Computed values

| Formula | Space group | Theory | Remark | ΔEf [eV atom⁻¹] |
|---|---|---|---|---|
| Zn2SnO4 | Imma | DFT-HSE06 | - | -1.44 |
| AuInSn | No. 46 | DFT (LDA) | doubtful: it includes the strain energy of another functional's geometry | -0.13 |
| MnNi2 | No. 227 | DFT (LDA) | not the ground state | 0.18 |
| Cd6S2SeTe3 | P3m1 | DFT-r2SCAN | - | -0.64 |
| Ba2Br5 | No. 72 | optB88-vdW | - | -2.31 |
| SrSc2O4 | No. 63 | BLYP | doubtful: it includes the strain energy of another functional's geometry | -3.48 |
| PtNiAl2 | No. 119 | DFT-r2SCAN | - | -0.81 |
| Ta2GeSi3 | No. 99 | DFT-HSE06 | - | -0.38 |
| CdGa4P4Se | No. 160 | DFT (LDA) | doubtful: it includes the strain energy of another functional's geometry | -0.39 |
| Ti4C2SbP | No. 187 | DFT-HSE06 | doubtful: it includes the strain energy of another functional's geometry | -0.99 |
| RbNa2As | No. 166 | DFT-PBEsol | - | -0.32 |
| MoGeP | P4/nmm | DFT-r2SCAN | - | -0.07 |